crystal & system & functional & remark & segregation energy from an interstitial site in bulk MoSi2 (negative if bound) (mean per solute atom) [eV] \\
\hline
S at the asymmetric 60° grain boundary (-9 3 4)/(-5 -1 20) in C11b MoSi2 & lowest-energy configuration from the search, coverage 3.32 nm⁻² & PBEsol & not checked against measurements; the solute changed the boundary's structure; counted from an added atom in the bulk, though it's lower there on a host's site; may not be converged with the cell's size; a lower structure may exist & -6.13 \\